Computed values

BaGeAs2 (space group No. 122) was studied in hybrid DFT (HSE06), where its a-axis length equals 7.457 Å, its unit-cell parameter c equals 8.191 Å, its D_calc equals 5.246 g/cc, its mean nearest-neighbor separation equals 2.655 Å and its shortest interatomic distance d_min equals 2.434 Å.